DFT results

Crystal & Symmetry & System & observed & Theory & Result \\
\hline
wurtzite AlN & P6_3mc & - & band gap 6.02 eV & AM05 & calculated smallest valence-to-conduction band gap at the same k-point 3.977 eV \\
2H delafossite AgCoO2 & - & +1.5% biaxial strain parallel to (0001) & - & r²SCAN & strain energy per atom 5.413 meV per atom; average of the two in-plane principal stresses (tension taken as positive) 5.163 GPa \\
CsGaS2-mC16 & - & -2.4% biaxial strain parallel to (001) & - & GGA-PBE & strain energy per atom 3.547 meV per atom; average of the two in-plane principal stresses (tension taken as positive) -0.616 GPa \\
Al2In5N5Sb2 & R3m & - & - & PET-OMat-S (machine-learned potential) & lowest zone-centre optic mode frequency (negative when imaginary) 13.06 cm-1 \\
ordered In0.6Ga0.4As & I-4m2 & -0.5% biaxial strain parallel to (100) & - & GFN1-xTB (tight binding) & strain energy per atom 0.353 meV per atom; average of the two in-plane principal stresses (tension taken as positive) -0.436 GPa \\
KLiTe & P4/nmm & +1% biaxial strain parallel to (001) & - & SevenNet-l3i5 (machine-learned potential) & strain energy per atom 0.595 meV per atom; average of the two in-plane principal stresses (tension taken as positive) 0.311 GPa \\
KLaO6Zr2 & Pmma & -0.75% biaxial strain parallel to (001) & - & GGA-PBE & strain energy per atom 1.486 meV per atom; average of the two in-plane principal stresses (tension taken as positive) -2.103 GPa \\
GeN2OSi & P2_1 & - & - & PBE+U & me* 0.51 m_0 \\
AgCs2I6Sb & P4/mmm & +3.6% biaxial strain parallel to (100) & - & RPBE & calculated band gap 0.00 eV \\
CuGaTi2S6 & P4/mmm & - & - & GGA-PBE & crystal density 3.339 g/cm^3; mean NN distance 2.535 angstrom; unit-cell edge length a 4.726 angstrom; unit-cell edge length c 9.381 angstrom; mean S-site bond distance (CN = 2) 2.363 angstrom \\
InAlBi2 & Amm2 & - & - & optB88-vdW & N(E) within ~0.2 eV of EF 0.363 states/eV per atom; average band velocity magnitude at EF 9.626 10⁵ m/s \\
O6Pb2SnTi & Pmm2 & - & - & GGA-PBEsol & average volume per atom 13.2 A^3/atom \\